1. substitutional chlorine impurity (Cl_O) in an amorphous oxide of In and Ga in the atomic ratio 2:1, at an O position whose bonds to In were 2.16, 2.17, 2.25 and 2.30 Å long before the defect was created: DD-PBE0 (remark: a learned potential made the glass; not checked against measurements; one site in one model; may include the glass's own relaxation) (1-/1+) CTL below the CBM -0.90 eV
2. interstitial O2 in amorphous In-Zn-O (In:Zn = 1:3), site next to a void, relaxing at q = 0 to triplet O2 with one O–Zn bond of 2.47 Å and no metal bond on the other O: HSE06 (remark: a learned potential made the glass; not checked against measurements, and a related check on crystals missed; one site in one model; includes a lasting rearrangement of the glass) (2-/0) CTL below the CBM 0.35 eV, (2-/1-) CTL below the CBM 0.20 eV
3. interstitial O in amorphous InGaZnO4 of low density (5.53 g/cm³), at a site where it rests at charge 0 as a peroxide ion, with O bonded to Ga at 1.86 Å, and O bonded to Zn at 2.12 Å, Zn at 2.14 Å, In at 2.22 Å: HSE06 (relaxed in HSE06) (remark: a learned potential made the glass; not checked against measurements, and a related check on crystals missed; one site in one model; the glass itself moved as HSE06 relaxed it) (1-/0) CTL below the CBM 0.10 eV, (2-/1-) CTL below the CBM 1.29 eV, (2-/0) CTL above the VBM 2.08 eV, (1-/0) CTL above the VBM 2.68 eV, (2-/1-) CTL above the VBM 1.48 eV
4. nitrogen substituting for oxygen in amorphous indium gallium zinc oxide (In:Ga:Zn = 3:1:1), site-averaged value: DD-PBE0 (remark: a learned potential made the glass; not checked against measurements, and a related check on crystals missed; a single hole may be bound too weakly) (0/1+) CTL below the CBM 0.79 eV, (1-/0) CTL below the CBM 0.80 eV, (0/1+) CTL above the VBM 2.22 eV, (1-/0) CTL above the VBM 2.21 eV
5. N on O's site in amorphous In-Zn oxide (In:Zn = 5:1), at an O site originally bonded to In at 2.06 Å, In at 2.13 Å, In at 2.24 Å: HSE06 (remark: a learned potential made the glass; not checked against measurements, and a related check on crystals missed; a single hole may be bound too weakly; one site in one model; includes a lasting rearrangement of the glass) (0/1+) CTL below the CBM -0.23 eV, (0/1+) CTL above the VBM 2.12 eV
6. N on O's site in amorphous In-Zn oxide (In:Zn = 2:1), at an O site originally bonded to In at 2.04 Å, In at 2.05 Å, In at 2.11 Å: HSE06 (relaxed in HSE06) (remark: a learned potential made the glass; not checked against measurements, and a related check on crystals missed; the RPA puts such levels lower in energy; one site in one model; includes a lasting rearrangement of the glass) (1-/1+) CTL below the CBM 0.61 eV
7. interstitial H in amorphous In-Ga-Zn oxide (In:Ga:Zn = 1:3:2), 168-atom sample no. 8: r2SCAN (remark: a learned potential made the glass; not checked against measurements; the RPA puts such levels lower in energy) thermodynamic transition level (+1/-1) below EC (most favorable site per charge state, only hydride configurations at q = -1) -0.75 eV, energy of the conduction band minimum relative to the (+1/-1) transition level, between each charge state's most favourable site -0.24 eV
8. Mo adatom on free-standing monolayer h-BN: r2SCAN+rVV10 + SOC (remark: the conduction band edge is a weakly bound state; such values missed their lab check) (0/1+) CTL below the CBM 4.23 eV
9. O_i defect in amorphous In-Ga oxide, cation ratio In:Ga = 1:2, site with a peroxide configuration at q = 0, O–Ga and O–In bonds of 1.95 and 2.36 Å on one O and 1.91 and 2.17 Å on the other, respectively: HSE06 (relaxed in HSE06) (remark: a learned potential made the glass; not checked against measurements, and a related check on crystals missed; the RPA puts such levels lower in energy; one site in one model; includes a lasting rearrangement of the glass) (2-/0) CTL below the CBM 1.38 eV
10. amorphous indium gallium zinc oxide (In:Ga:Zn = 1:4:1 in atomic ratio) with interstitial oxygen, where, in charge state 0, a peroxide bond joins an O lying 1.96 Å from Ga and 2.28 Å from In to an O lying 1.97 and 2.11 Å from two Ga atoms: HSE06 (remark: a learned potential made the glass; not checked against measurements, and a related check on crystals missed; a single hole may be bound too weakly; one site in one model) (1-/0) CTL below the CBM 0.36 eV, (2-/1-) CTL below the CBM 1.68 eV, (1-/0) CTL above the VBM 2.51 eV, (2-/1-) CTL above the VBM 1.19 eV
11. substitutional fluorine impurity (F_O) in an amorphous oxide of In and Zn in the atomic ratio 1:5, at an O position whose bonds to Zn were 1.94, 1.94, 2.03 and 2.14 Å long before the defect was created: HSE06 (remark: a learned potential made the glass; not checked against measurements; one site in one model) (1-/1+) CTL below the CBM -0.79 eV
12. missing oxygen atom in amorphous Ga-Zn oxide with an Ga-to-Zn atomic ratio of 1:2, sample-averaged: HSE06 (remark: a learned potential made the glass; not checked against measurements; the RPA puts such levels lower in energy) energy of the conduction band minimum relative to the (+2/0) transition level, between each charge state's most favourable site 0.14 eV